First-principles data

FeCo2Rh2 [P4/m], (211) surface; r²SCAN; electron work function 4.84 eV